Computed values

* Ba₃O₂Cl₂ (space group C2/m): r2SCAN+rVV10 E(VB) − E(VB−1) 0.53 eV
* Li3TaO4 (space group P2/c): r2SCAN meta-GGA elastic stiffness C46 -0.7 GPa
* ZnNiOS (space group P6₃mc): r2SCAN meta-GGA mean Ni spin magnetic moment including the spin polarization it induces 2 μB
* VMo₅ intermetallic (space group Cmmm): r2SCAN meta-GGA N_3d(E_F) of V in states/(eV·V atom) 0.66, N_4d(E_F) of Mo in states/(eV·Mo atom) 0.36
* cobalt aluminum silicide (Co₄Al₃Si) (space group P4/mmm): r2SCAN meta-GGA computed band gap E_g 0.00 eV
* RbB3N2H12 (space group P21/c): HSE06 hybrid DFT computed smallest valence-to-conduction band separation at the same k-point 7.54 eV, computed E_g (with SOC) 7.51 eV
* Ta₈Co intermetallic (space group I4/mmm): r2SCAN meta-GGA ρλ product along the least favorable axis 13.6 ×10⁻¹⁶ Ω m², spin polarisation of the current -14 %
* sodium copper fluoride (Na₅CuF₈) (space group Cmmm): r2SCAN meta-GGA 3d-projected electron count per Cu site in the occupied bands 8.7, occupied Cu 3d band centre relative to the VBM -3.16 eV, 2p-projected electron count per F site in the occupied bands 5.7, occupied F 2p band centre relative to the VBM -1.50 eV
* NbRh₅Pt₆ intermetallic (space group Immm): r2SCAN meta-GGA ΔH_f -0.25 eV per atom
* Nb₃SeI₄Br₃ (space group P3m1): r2SCAN+rVV10 mean Bader atomic volume of niobium 14.8 Å3, mean Bader atomic volume of selenium 28.7 Å3, mean Bader atomic volume of iodine 38.2 Å3, mean Bader atomic volume of bromine 31.4 Å3
* CuAsTe (space group Pnma): r2SCAN meta-GGA NN Cu–As separation 2.35 Å, NN Cu–Te separation 2.54 Å
* C15H12N4O4S (space group P-1): r2SCAN+rVV10 hole effective mass at 25° from the a* axis 21 m0, hole effective mass along a direction 7° from [1−10] 40 m0
* lithium yttrium neptunium fluoride (Li₂YNpF₈) (space group I-4): r2SCAN meta-GGA energy separation to the next valence band of the same spin 0.03 eV
* magnesium vanadium oxide (MgV₂O₄) (space group C2/c): r2SCAN+U linear pressure coefficient of E_g -10.5 meV/GPa, computed dE_g/d ln V 1.94 eV, computed volume deformation potential of the minimum direct band gap 1.70 eV, d ln M/d ln V 0.24, hydrostatic bulk modulus 186 GPa
* Ti₆AlBi intermetallic (space group Amm2): r2SCAN meta-GGA ΔH_f -0.21 eV per atom
* Zr2P (space group Cmmm): r2SCAN meta-GGA ΔH_f -1.19 eV per atom